Computed values

* Pd2AuHg (space group Fm-3m): RPBE density of states within about 0.2 eV of the Fermi level 0.287 states/eV per atom, mean Fermi velocity 8.161 10⁵ m/s
* Co2Cu (space group I4/mcm): DFT (PBEsol) density of states within about 0.2 eV of the Fermi level 1.148 states/eV per atom, spin polarisation near the Fermi level -70.92 %, largest spin moment on one atom 1.730 μB
* V2STe2 (space group P-6m2), +5.4% shear strain between [1-100] and [11-20]: r2SCAN+rVV10 (remark: doubtful: the average over energy may be far from the value at the Fermi level itself, and can even change the other way) density of states within about 0.2 eV of the Fermi level 0.531 states/eV per atom
* BaSnNb2O6 (space group P4/mmm), -1% biaxial strain in the (001) plane: DFT (PBEsol) density of states within about 0.2 eV of the Fermi level 0.305 states/eV per atom, mean in-plane stress, positive in tension -4.263 GPa
* ordered PtPdGe0.5Si1.5 (space group Pm), -2.4% biaxial strain in the (001) plane: DFT (PBEsol) density of states within about 0.2 eV of the Fermi level 0.303 states/eV per atom, energy relative to the unstrained cell 12.89 meV/atom, mean in-plane stress, positive in tension -5.749 GPa
* MnFe2 (space group P-3m1), +0.75% biaxial strain in the (0001) plane: DFT (LDA) density of states within about 0.2 eV of the Fermi level 1.439 states/eV per atom, mean Fermi velocity 2.536 10⁵ m/s, spin polarisation near the Fermi level 43.92 %, largest spin moment on one atom 1.988 μB
* NbMoS3Se (space group P3m1): DFT (PBE) density of states within about 0.2 eV of the Fermi level 0.461 states/eV per atom
* AlB2-type TiB2 (space group P6/mmm), +1.12% shear strain between [0001] and [1-100]: DFT (PBE) density of states within about 0.2 eV of the Fermi level 0.131 states/eV per atom, energy relative to the unstrained cell 0.861 meV/atom, shear stress 2.884 GPa